{"compound": "In4TlBr5", "space_group": "Immm", "method": "HSE06", "mean atomic volume [Å³/atom]": 37.8}
{"compound": "Ba2P", "space_group": "Fm-3m", "method": "HSE06", "mean atomic volume [Å³/atom]": 37.4}
{"compound": "CdHg3Se2Te2", "space_group": "Cmm2", "method": "HSE06", "mean atomic volume [Å³/atom]": 32.2}
{"compound": "ordered YTiSi0.75Ge0.25", "space_group": "I4mm", "method": "HSE03", "mean atomic volume [Å³/atom]": 20.6}
{"compound": "FeInBaF6", "space_group": "P3m1", "method": "HSE06", "mean atomic volume [Å³/atom]": 15.5}
{"compound": "B2NAs", "space_group": "P-4m2", "system": "uniaxial strain ∥ [001]: +0.8%", "method": "r²SCAN+rVV10", "mean atomic volume [Å³/atom]": 9.6}
{"compound": "ordered CdMnSe0.5Te1.5", "space_group": "P3m1", "method": "r²SCAN+rVV10", "remark": "not the ground state", "mean atomic volume [Å³/atom]": 31.4}
{"compound": "Al5PBi2Sb2", "space_group": "R3m", "system": "+1.6% biaxial strain in the (0001) plane", "method": "r2SCAN", "mean atomic volume [Å³/atom]": 29.3}
{"compound": "4H-SnS2", "system": "uniaxial strain ∥ [11-20]: -1.2%", "method": "PET-OMat-S+D3(BJ) (machine-learned potential)", "mean atomic volume [Å³/atom]": 22.5}
{"compound": "ordered Ba0.75Sr0.25CaSn", "space_group": "Pm", "method": "PBEsol", "mean atomic volume [Å³/atom]": 35.9}
{"compound": "SnZnTi2", "space_group": "I-4m2", "method": "HSE06", "mean atomic volume [Å³/atom]": 17.4}
{"compound": "HfMgN2", "space_group": "R-3m", "system": "uniaxial strain ∥ [0001]: -0.5%", "method": "PBEsol", "mean atomic volume [Å³/atom]": 11.1}